First-principles data

loss of CH₂CHCH₂ from adsorbed Co(CH₂CHCH₂)(CO)₃, giving Co(CO)₃* and CH₂CHCH₂*, on Si-terminated CoSi₂(111) already carrying 2.7 N(CH₃)₂ per nm², supercell area of 1.49 nm² by r2SCAN+rVV10//rev-vdW-DF2 (remark: the same calculation in rev-vdW-DF2 missed its lab check on clean surfaces' barriers; the path may rise further; a lower path may have been missed; only an estimate, as no saddle converged) => activation barrier from the adsorbed reactant 1.00 eV, energy of the transition state relative to the gas-phase reactant 0.17 eV
bond-breaking step MoO₂Br₂* → MoO₂Br* + Br* on zinc-precovered molybdenum (110), 14.3 Zn nm⁻², supercell area of 1.12 nm² by RPBE//rev-vdW-DF2 (remark: the top lies below the separated reactants or products) => activation barrier from the adsorbed reactant -0.03 eV, energy of the transition state relative to the gas-phase reactant 0.04 eV
surface reaction SiCl₄_ad → SiCl₃_ad + Cl_ad on Si-terminated NiSi₂(111) in the presence of 15.6 coadsorbed Ni per nm², supercell area of 1.15 nm² by r2SCAN+rVV10//rev-vdW-DF2 (remark: the same calculation in rev-vdW-DF2 missed its lab check on clean surfaces' barriers; DFT didn't follow the whole path) => activation barrier from the adsorbed reactant 0.51 eV, reverse activation barrier from the separately adsorbed products 1.51 eV, energy of the transition state relative to the gas-phase reactant -0.60 eV
Ni(PF₃)₄* → Ni(PF₃)₃* + PF₃* over NiAl(110) terminated by Al and Ni, CH₃ precoverage 7.3 nm⁻², supercell area of 1.64 nm² by r2SCAN+rVV10//rev-vdW-DF2 (remark: the same calculation in rev-vdW-DF2 missed its lab check on clean surfaces' barriers) => activation barrier from the adsorbed reactant 1.52 eV, energy of the transition state relative to the gas-phase reactant 0.84 eV, energy of the transition state less that on the clean surface, both relative to the gas -0.16 eV